First-principles data

DFT-r2SCAN run on trigonal Y2CH2 (space group P-3m1), carbon-site boron (B_C), 1 out of 6 finished: substitutional energy = 1.93 eV
r2SCAN+D3(BJ)-ATM run on clinocervantite (diantimony tetroxide), antimony-site tellurium (Te_Sb) (4-fold site), 1 out of 12 (remark: doubtful: it includes the strain energy of another functional's geometry) finished: substitutional energy = 2.91 eV